Computed values

PBEsol on HSE06 geometries gives a defect pair of germanium at the indium position and nitrogen at the oxygen position in bixbyite In₂O₃ (charge +1, spin 1/2, on the In site with 6 O at a mean 2.18 Å, about C1 symmetry, nucleus: In with 5 O at 2.13 to 2.32 Å and 1 N at 2.25 Å, 2.25 Å from the atom with the most spin) (remark: this charge is never the stable one; the isotropic part lacks core polarization) an isotropic part of the ¹¹⁵In hyperfine interaction of -144 MHz and an anisotropic ¹¹⁵In hyperfine interaction constant b (A∥ = a + 2b) of -2.61 MHz.